Simulation summary

At the DFT-LDA level, Hf6ReW2Pt3 [Cmmm, No. 65] (remark: doubtful: it includes the strain energy of another functional's geometry) shows an energy of mixing from Hf2RePt and Hf2WPt in the P4/mmm structure of -0.475 meV/atom.